Q: What does DFT (r2SCAN) give for the Mg2PdCu3 (11-26) surface (space group R-3m)?
A: The surface energy is 1.46 J m⁻².

Q: What does r²SCAN+rVV10 give for the (11-2) surface of Li4Sr3Si2N6 (space group C2/m)?
A: The surface energy is 1.09 J m⁻².

Q: What does r²SCAN+rVV10 give for the ScAuGe (10-11) surface (space group P63mc)?
A: The surface energy is 1.61 J m⁻².

Task: estimate the DFT (r2SCAN) result for the DyGa3 (10-11) surface (space group R-3m).
Answer: surface energy 1.09 J m⁻²

Task: estimate the r²SCAN+rVV10 result for the (211) surface of Zn5In2Te8 (space group I-4m2) (remark: perhaps lowered by a distortion).
Answer: surface energy 0.51 J m⁻²

Task: estimate the r²SCAN+rVV10 result for the (111) surface of Li2Sn2S3 (space group C2/m).
Answer: surface energy 0.34 J m⁻²

Task: estimate the r²SCAN+rVV10 result for the ThTiO4 (100) surface (space group I41/amd).
Answer: surface energy 0.92 J m⁻²

Q: What does DFT (LDA) give for the TiSi2-type titanium digermanide (131) surface?
A: The surface energy is 1.61 J m⁻².

Task: estimate the DFT (r2SCAN) result for the (0001) surface of Zr5Pt3 (space group P63/mcm).
Answer: surface energy 1.66 J m⁻²

Task: estimate the DFT (r2SCAN) result for the MnFeGa (201) surface (space group Pnma).
Answer: surface energy 1.69 J m⁻²

Q: What does r²SCAN+rVV10 give for the Cu2Al2Te3S (001) surface (space group C2)?
A: The surface energy is 0.57 J m⁻².

Task: estimate the r²SCAN+rVV10 result for the (01-18) surface of ZrNb3C4 (space group R-3m).
Answer: surface energy 1.90 J m⁻²

Q: What does DFT (r2SCAN) give for the BaMg10Al2 (010) surface (space group Fmmm)?
A: The surface energy is 0.78 J m⁻².

Q: What does r²SCAN+rVV10 give for the Tl6SnBr8 (11-26) surface (space group R-3)?
A: The surface energy is 0.23 J m⁻².

Q: What does DFT (r2SCAN) give for the Fe4AlSi3 (10-11) surface (space group R3)?
A: The surface energy is 2.02 J m⁻².

Task: estimate the DFT (r2SCAN) result for the (100) surface of rock-salt ScBi (space group Fm-3m).
Answer: surface energy 0.53 J m⁻²

Task: estimate the DFT (r2SCAN) result for the Pd4Cu (103) surface (space group I4/mmm).
Answer: surface energy 1.69 J m⁻²

Task: estimate the DFT (PBEsol) result for the B1 zirconium(III) nitride (100) surface.
Answer: surface energy 1.63 J m⁻²

Q: What does DFT (LDA) give for the (310) surface of Hf4TaN4 (space group I4/m)?
A: The surface energy is 2.08 J m⁻².

Task: estimate the DFT (r2SCAN) result for the bcc elemental chromium (100) surface.
Answer: surface energy 2.42 J m⁻²
In the lab, Cr (bcc, Im-3m) shows a mean surface energy of 2.32 J/m² (value for 0 K).

Task: estimate the DFT (r2SCAN) result for the ReOs (100) surface (space group Pmma).
Answer: surface energy 3.04 J m⁻²

Task: estimate the r²SCAN+rVV10 result for the SrCu2Sn2 (100) surface (space group C2/m).
Answer: surface energy 0.96 J m⁻²

Q: What does DFT (r2SCAN) give for the LaPd2Al3 (11-21) surface (space group P6/mmm)?
A: The surface energy is 1.44 J m⁻².

Task: estimate the r²SCAN+rVV10 result for the CuGeAsTe (001) surface (space group Pca21).
Answer: surface energy 0.58 J m⁻²